Computed values

1. Ba4SrCa3Te8 in R-3m, No. 166: DFT-HSE06 (remark: doubtful: it includes the strain energy of another functional's geometry) mixing energy relative to BaSrTe2 and BaCaTe2 in the R-3m structure 3.626 meV atom⁻¹
2. Ti3W in Cmcm, neutral W vacancy, 32-atom cell: DFT-r2SCAN (remark: doubtful: a label or description may not fit the structure that was computed) avg. 1NN radial relaxation around the defect (+ outward, − inward) -0.042 angstrom
3. Sc4BiAsSe2 in P2/m, No. 10: DFT-r2SCAN a 6.848 angstrom, cell parameter along the b axis 3.950 angstrom, cell parameter along the c axis 6.925 angstrom
4. KZn4P3 in R-3m, No. 166, gallium-on-zinc substitution (GaZn) (4-fold site), 1 in every 16 substituted: vdW-DF-cx (remark: doubtful: it includes the strain energy of another functional's geometry) energy of substitution 0.25 eV
5. Y2Pt3PdGa4 in C222, No. 21, zinc-on-gallium substitution (ZnGa) (site 2 of 3), 1 in every 12 substituted: DFT-PBEsol energy of substitution 0.42 eV
6. Mg3Au2Ag2 in R-3m, (0001) surface, 13.4 Å film: r2SCAN+SOC vacuum work function 3.79 eV
7. V3MnGa2C2 in P3m1, neutral H interstitial, 32-atom cell: vdW-DF-cx N(E) within ~0.4 eV of EF 0.583 states/eV per atom, spin polarization near the Fermi level 2.42 %, largest local magnetic moment (spin contribution) 2.183 μB
8. InSn in I41/amd, (110) surface, 6.9 Å film: PET-OMat-S (machine-learned potential) surface formation energy 0.27 J/m^2